{"formula": "tantalum(III) nitride", "sg": "P6̄2m, #189", "case": "Cu in solid solution, rich limits set by the pure elements or spontaneous vacancies, ignoring other compounds", "xc": "PBEsol on r2SCAN geometries", "remark": "the same calculation in r2SCAN missed its lab check; may not be converged with the cell's size; this route is in doubt", "equilibrium activation energy for diffusion by the Ta vacancy mechanism, relative to its most stable site (Ta-rich limit) [eV]": 6.94, "equilibrium E_a for Ta-vacancy-assisted diffusion from the ground-state site, N-rich [eV]": 4.25}